| Crystal | Case | Functional | Remark | Electron affinity [eV] |
|---|---|---|---|---|
| PbS | 2D sheet | HSE06@PBE | doubtful: the step to a band edge, which was taken from another method's bands, may not hold here | 2.50 |
| InSb3Se3Te3 | 2D sheet | DFT (r2SCAN) | doubtful | 4.77 |